Calculated properties

rev-vdW-DF2 gives InBiSSe2 (P3m1) an average volume per atom of 26.5 Å³/atom.

DFT (PBEsol) predicts that TiSi4C5 (R3m) (+1% uniaxial strain along [1-100]) has an average volume per atom of 10.9 Å³/atom.

DFT (r2SCAN) predicts that VGe2 (I4/mmm) has an average volume per atom of 14.5 Å³/atom.

MACE-MPA-0 (machine-learned potential) predicts that Y5Ge2O12 (C2/m) (-1.2% uniaxial strain along [100]) has an average volume per atom of 13.2 Å³/atom.

HISS predicts that Ni4AgPdSn8 (C2/m) (-1% biaxial strain in the (001) plane) has an average volume per atom of 18.8 Å³/atom.

DFT (PBEsol) gives CrAl (I41/amd) an average volume per atom of 13.9 Å³/atom.

DFT (PBEsol) predicts that KSbN2 (Fd-3m) (remark: doubtful: two programs disagree under PBEsol) has an average volume per atom of 21.9 Å³/atom.

DFT (r2SCAN) predicts that ZrNbW4Cr2N4 (I4mm) (+1.2% uniaxial strain along [001]) has an average volume per atom of 11.8 Å³/atom.